Computed values

olivine-type magnesium thioaluminate (110) (top layer AlS4, then Mg, from the bulk band edges) was studied in hybrid DFT (HSE06), where its conduction band minimum below the vacuum level equals 3.81 eV.
Within DFT (r2SCAN), yttrium oxide carbodiimide (01-11) [P-3m1, No. 164] (top layer O, then N, from the bulk band edges) is found to have a conduction band minimum below the vacuum level of 1.49 eV.
Within hybrid DFT (HSE06), Zn2Ti3O8 (110) [P4332, No. 212] (top layer a half layer of Ti2O4, then 2 O, from the bulk band edges) is found to have a conduction band minimum below the vacuum level of 4.57 eV.
Within DFT (r2SCAN), the (010) surface of fergusonite YNbO4 [C2/c] (ending in 2 O over Y, from the bulk band edges) is found to have a conduction band minimum below the vacuum level of 3.53 eV.
Sr6Y2Al4O15 (100) [C2, No. 5] (top layer O, then O and SrYO, from the bulk band edges) was studied in hybrid DFT (HSE06), where its conduction band minimum below the vacuum level equals 1.11 eV.
Within r2SCAN+U, the (010) surface of AgFeV2O7 [P-1] (ending in O over AgFeO2, O and O, from the bulk band edges) is found to have a conduction band minimum below the vacuum level of 4.62 eV.
RbMnO2 (010) [P-1, No. 2] (top layer Rb, then Rb and 3 O, from the bulk band edges) was studied in r2SCAN+U, where its conduction band minimum below the vacuum level equals 0.21 eV.
Within hybrid DFT (HSE06), BaO3 (011) [Aea2, No. 41] (top layer a half layer of Ba, then a half layer of O and O, from the bulk band edges) is found to have a conduction band minimum below the vacuum level of -0.25 eV.
The (011) surface of GaAsO4 [C2221] (ending in half a plane of O over O, from the bulk band edges) was studied in DFT (r2SCAN), where its conduction band minimum below the vacuum level equals 5.36 eV.
Within DFT (r2SCAN), Zr3SnO8 (111) [P-43m, No. 215] (top layer 3 O, then O, from the bulk band edges) is found to have a conduction band minimum below the vacuum level of 2.64 eV.
Within DFT (r2SCAN), κ-aluminium trifluoride (310) (top layer AlF3, then 2 F, from the bulk band edges) is found to have a conduction band minimum below the vacuum level of 1.99 eV.
Mg2Ga2S5 (0001) [P-3m1, No. 164] (top layer S, then Ga, from the bulk band edges) was studied in r2SCAN+rVV10, where its conduction band minimum below the vacuum level equals 3.97 eV.
The (010) surface of gamma-TeO2 [P212121] (ending in Te over O, from the bulk band edges) was studied in hybrid DFT (HSE06), where its conduction band minimum below the vacuum level equals 2.16 eV.
Within hybrid DFT (HSE06), the (01-12) surface of 15R-ZnS [R3m] (ending in half a plane of S over Zn, S and Zn, from the bulk band edges) is found to have a conduction band minimum below the vacuum level of 3.52 eV. Experimentally, ZnS (zincblende, F-43m) has an electron affinity of 3.9 eV.
Within hybrid DFT (HSE06), Ca2GaRuO6 (001) [P21/c, No. 14] (top layer 2 O, then GaRu, from the bulk band edges) is found to have a conduction band minimum below the vacuum level of 4.72 eV.
thallic fluoride (031) [Pnma, No. 62] (top layer 0.5 F (out of 2 F), then a half layer of F, 0.5 F (out of 2 F), a half layer of Tl, a half layer of Tl, 1.5 F (out of 2 F), a half layer of F, F, 1.5 F (out of 2 F) and Tl, from the bulk band edges) was studied in DFT (r2SCAN), where its conduction band minimum below the vacuum level equals 8.47 eV.